crystal & symmetry & case & method & result \\
\hline
Co2Ni4Pd & R3m, rhombohedral & - & r²SCAN & calculated E_gap 0.00 eV \\
Y2Co2Ga & P4/mbm & neutral Ga-on-Co antisite, 30-atom cell & HSEsol & DOS near E_F (about ±0.4 eV) 0.491 states/eV per atom; spin polarisation in the vicinity of the Fermi level -11.50 %; net spin magnetization integrated over the cell 10.8 μ_B; maximum local spin moment 1.713 μ_B \\
CrPt2 & Fmmm, orthorhombic & neutral B_{i} center, supercell of 36 atoms & r²SCAN & largest displacement magnitude among host-lattice atoms 0.200 Å \\
GaPd2Sr2 & - & (100)-oriented film, film thickness ~10 Å, plane indexed on the ordered lattice, Ca replacing the outermost Sr atoms & HSE06 & vacuum work function 3.16 eV \\